Formula  Symmetry  Case  Functional  Remark  Mean electron mass [m_e]  measured
LiCaLuF6  P3, no. 143  -  SG4  doubtful: the differences between the cells may be largely numerical noise or rounding  0.55  -
Be2SnGePAs3  P1  at 1 GPa  GLLB-SC  -  0.33  -
orthorhombic WO3  Pbcn, no. 60  +2.4% uniaxial deformation along [001]  HSE  doubtful  0.41  unstrained WO3 (P21/c): electron mass 0.9 m_e (298 K, approximate value)
LiAg2TaSe4  I-4, no. 82  -1.5% uniaxial deformation along [100]  HSE  doubtful  0.73  -
wurtz-stannite Ag2CdSiS4  -  -  GGA-PBEsol  -  0.18  -
C8H10P2  P21/c, no. 14  2 GPa  HSE06+D3(BJ)  doubtful  1.51  -
MgCdZn2O4  R3m, no. 160  (11-20) biaxial strain, ε = +3%  SCAN  -  0.19  -
half-Heusler ZrPdPb  -  -  r²SCAN  -  0.53  -
Ba3Al2O6  I4/mmm, no. 139  -  rMGGAC  -  1.04  -
BaCaGeS4  P21/m, no. 11  uniaxially strained by -3% along [100], zero transverse strain  r²SCAN  -  0.84  -
Cd5Mg2Te7  R3m, no. 160  -  r²SCAN  -  0.12  -
ferroelectric orthorhombic ZrO2  -  (010) biaxial strain, ε = -1.5%  revTPSS  doubtful  1.82  -
Sc2CuAgO4  C2/m, no. 12  3 GPa  GGA-PBEsol  doubtful  0.67  -
C11H12FAtN4O3  P1, no. 1  -  DFT-LDA  doubtful  1.79  -
cubic SrSnO3  Pm-3m, no. 221  under biaxial strain of +3% in the (111) plane, other dimensions fixed  HSE  -  0.20  -
Pb2MoO5  I4mm, no. 107  -  GGA-PBEsol  doubtful  8.71  -